DFT results

formula, symmetry, functional, remark, CBM effective mass [m0]
ReAlSn, I4mm, hybrid DFT (HSE06), -, 0.38
K3H3BrCl2I3, P1, DFT (r2SCAN), -, 0.42
Ca4PBiBr2, P2/m, DFT (LDA), -, 0.23
Al2Cu2Te3Se, C2, DFT (r2SCAN), -, 0.17
CaGeTe2, R-3m, DFT (LDA), -, 0.20
RhAuO2, P63/mmc, PBEsol+SOC, doubtful: the gap is so narrow that the bands may be inverted, 0.56
KLi5H4At2, C222, DFT (r2SCAN), -, 0.71
Zn4S3Te, I-42m, WC+SOC, -, 0.14
CdZn3Ba2O6, C2, DFT (r2SCAN), -, 0.31
Ag2Na2Br3I, C2, DFT (PBEsol), -, 0.31
HgPb3Te4, Pm, DFT (LDA), -, 0.25
Hg3Zn3Se2S4, Cm, OFR2, -, 0.06
Ba2CsF5, I4/mmm, DFT (PBEsol), -, 0.48
PbBaCl4, P4/mmm, DFT (PBEsol), -, 0.43
AuCaSrSb, F-43m, DFT (r2SCAN), -, 0.17
ZrBa2GeO6, P4/mmm, vdW-DF3-opt2, -, 0.32
Al4CO4, I-4, DFT (r2SCAN), -, 0.36
NaSrSb, F-43m, DFT (PBEsol), -, 0.18
Zn2KRbAs2, P-3m1, DFT (r2SCAN), -, 0.08
HgMgO2, R-3m, WC, -, 0.42
CuNa2AsSe4, I-42m, DFT (r2SCAN), doubtful, 0.40
Hf2N2Se, P63/mmc, DFT (LDA), -, 0.42
ZrInNaF6, P312, DFT (r2SCAN), -, 0.93
AlGaInAs3, C2221, DFT (PBEsol), -, 0.04
Li2KPO3S, Cm, DFT (PBEsol), -, 0.48
PtTiBa2O6, Fm-3m, DFT (r2SCAN), doubtful, 0.39
BaCaAg2AsP, C2/m, r2SCAN+D3(BJ)-ATM+SOC, doubtful, 0.65
MoMgO4, Cmcm, rVV10, doubtful, 3.30
ZnCs4Sb2, R-3m, DFT (r2SCAN), -, 0.29
Sr4GeTeI2, P2/m, HISS, -, 0.37
Al3ScInSb5, Imm2, DFT (PBEsol), doubtful, 0.14
Al3ScMg2O8, Cm, hybrid DFT (HSE06), -, 1.20